DFT results

1. low quartz (SiO2), point defect Sc_Si, charge 0, spin 1/2, about C1 symmetry, nucleus: Sc with 4 O at 1.89 to 2.11 Å, part of the defect, 2.11 Å from the atom with the most spin: r2SCAN on HSE06 geometries (remark: transition-metal guests' couplings missed their lab check; HSE06, which gave the structure, may spread the hole too far) isotropic ⁴⁵Sc hyperfine coupling constant A_iso -25.8 MHz, anisotropic hyperfine constant b of ⁴⁵Sc (A∥ = a + 2b) -0.28 MHz
2. diamond cubic Si, point defect Sc_i, charge +1, spin 1, about C3v symmetry, nucleus: Sc with 10 Si at 2.50 to 2.82 Å, part of the defect and with the most spin: PBEsol on HSE06 geometries (remark: transition-metal guests' couplings missed their lab check; the ground state is unsure; the orbital term is left out, and may be large) isotropic ⁴⁵Sc hyperfine coupling constant A_iso -9.44 MHz, anisotropic hyperfine constant b of ⁴⁵Sc (A∥ = a + 2b) -2.83 MHz